DFT results

the transition state in the aqueous cleavage of the Sn-O bond of Sn(OH)3-OGa(OH)2(H2O) (a cluster model of an oxide of In, Ga, Zn or Sn, such as IGZO or ITO) by acid hydrolysis with H3O⁺, 3 further explicit waters, etchant at 1 mol/L, hydrolysis; at this point: Sn-O breaks / ωB97M-V/SMD//B3LYP-D4 / Wiberg bond index of the Sn–O bond to the leaving group: 0.05 / IAO net charge q(Sn) of the central atom: 1.99 e / net atomic charge of the leaving O from IAO population analysis: -0.85 e
first transition state in the aqueous cleavage of the Sn-O bond of SnF3-OSi(OH)3 (a cluster model of a silicate of Sn) by H2O2 (keeping its O-O bond), 3 further explicit waters, etchant at 1 mol/L, a path on which the metal first binds the new group; at this point: Sn-O forms / ωB97M-V/SMD//B3LYP-D4 / Wiberg bond index of the Sn–O bond to the leaving group: 0.58 / IAO net charge q(Sn) of the central atom: 2.08 e / net atomic charge of the leaving O from IAO population analysis: -1.03 e / Sn-O WBO (bond being formed): 0.15
the third transition state in the aqueous cleavage of the Sn-O bond of Sn(OH)3-OSn(OH)3 (a cluster model of SnO2) by HF2⁻, no further explicit waters, etchant at 1 mol/L, a path on which the metal first binds the new group; at this point: H transfer / ωB97M-V/SMD//B3LYP-D4 / Wiberg bond index of the Sn–O bond to the leaving group: 0.58 / IAO net charge q(Sn) of the central atom: 2.06 e / net atomic charge of the leaving O from IAO population analysis: -0.94 e
the second transition state in the aqueous cleavage of the Sn-O bond of Sn(OH)3-OZn(OH)(H2O)2 (a cluster model of an oxide of In, Ga, Zn or Sn, such as IGZO or ITO) by HF, 3 further explicit waters, etchant at 1 mol/L, a path on which the metal first binds the new group; at this point: Sn-O breaks / ωB97M-V/SMD//B3LYP-D4 / Wiberg bond index of the Sn–O bond to the leaving group: 0.08 / IAO net charge q(Sn) of the central atom: 1.98 e / net atomic charge of the leaving O from IAO population analysis: -1.10 e
first intermediate of Sn–O bond scission in Sn(OH)₃-OSn(OH)₃ (SnO₂ cluster model) by H₃PO₄ in water, no further explicit waters, etchant at 1 mol/L, a path on which the metal first binds the new group; at this point: with the bond whole and a new group other than water on the metal / ωB97M-V/SMD//B3LYP-D4 / Wiberg bond index of the Sn–O bond to the leaving group: 0.69 / IAO net charge q(Sn) of the central atom: 2.01 e / net atomic charge of the leaving O from IAO population analysis: -1.02 e
first transition state in the aqueous cleavage of the Sn-O bond of SnF3-OSi(OH)3 (a cluster model of a silicate of Sn) by HCl, 3 further explicit waters, etchant at 1 mol/L, its parts already together, a path on which the metal first binds the new group; at this point: Sn-Cl forms / ωB97M-V/SMD//B3LYP-D4 / Wiberg bond index of the Sn–O bond to the leaving group: 0.59 / IAO net charge q(Sn) of the central atom: 2.03 e / net atomic charge of the leaving O from IAO population analysis: -1.03 e / Sn-Cl WBO (bond being formed): 0.25